Simulation summary

Formula	Symmetry	System	Method	Frequency ω at which the normalized cumulative κ_L of 100 nm grains reaches 50% [1/cm]	Frequency ω at which the normalized cumulative κ_L of 100 nm grains reaches 90% [1/cm]
Mn2Pt2O7	Fd-3m	at 300 K	r²SCAN+U	93	269
La2MgSiO6	R-3	at 300 K	r2SCAN	137	505